Computed values

We ran r2SCAN+rVV10 with HSE06 band edges on Pm-3m NbIr3(100) on Fm-3m CdO(100) (remark: this method failed a lab check: a barrier's change between two metals on one substrate) and found that its electron barrier is -1.39 eV and its hole barrier is 2.26 eV.
When hexagonal InN(0001)A/cubic Rb2TeCl6(111) is calculated with r2SCAN+rVV10, the work of separation is 0.65 J/m², the shortest distance across is 1.75 Å and the interface dipole is -0.41 eV.
We ran r2SCAN+rVV10 on W(110)/1L-ZrS2 (remark: the sheet didn't stay whole) and found that its unrelaxed work of separation is 2.707 J/m², its spacing is 1.999 Å, its work function of the contact is 4.874 eV and its change of vacuum level on adding the sheet is 0.058 eV.
We ran r2SCAN+rVV10 on tetragonal TiAlN2(001) [rock salt (100)]/tetragonal CdZnTe2(001) [zincblende (100)] and found that its shortest distance across is 2.16 Å and its interface dipole is -2.32 eV.
We ran r2SCAN+rVV10 on the Al3Sc(111)/NaF(001) interface (remark: this method failed a lab check: a work of adhesion's change between two substrates) and found that its work of separation is 0.41 J/m², its work of adhesion (at most twice the metal's surface energy) is 0.41 J/m² and its contact angle is 137 degrees.
We ran r2SCAN on the interface between crystalline MoTaN2 and amorphous HfO2, interfacial oxygen 2 nm⁻² (remark: a learned potential made the glass) and found that its work function of the parted electrode is 4.856 eV and its unrelaxed work of separation is 3.600 J/m².
We ran r2SCAN+rVV10 on orthorhombic Ba2ZnBi2(010)/4H SiC(11-20) and found that its work of separation is 1.14 J/m², its shortest distance across is 2.77 Å and its interface dipole is -1.98 eV.
We ran r2SCAN+rVV10 on hexagonal V2AlC(0001)/orthorhombic CaNb2O4(010) (remark: this method failed a lab check: work of separation) and found that its work of separation is 1.13 J/m².
When the NiAl(110)/N-terminated Ta2N(11−21) interface is calculated with r2SCAN+rVV10, the work of separation is 2.53 J/m², the work of adhesion (at most twice the metal's surface energy) is 2.53 J/m², the contact angle is 75 degrees and the spacing is 1.37 Å.
We ran r2SCAN with HSE06 band edges on the interface between FeZn and amorphous Al2O3 (remark: a learned potential made the glass; doubtful) and found that its hole barrier is 4.564 eV.
When cubic Mg2Ge(110)/cubic BP(110) is calculated with r2SCAN+rVV10, the work of separation is 1.57 J/m², the shortest distance across is 2.23 Å and the interface dipole is -1.23 eV.
When amorphous SiO2/largely crystalline HfO2 with a layer of Ge-Li oxide containing 50% Ge and 50% Li at a coverage of 3.6×10¹⁴ cations/cm² is calculated with r2SCAN (remark: a learned potential made the glass; this method failed its lab check), the threshold shift is -0.476 V, the added thickness is 0.917 Å and the energy per cation from its crystalline oxide is -0.224 eV.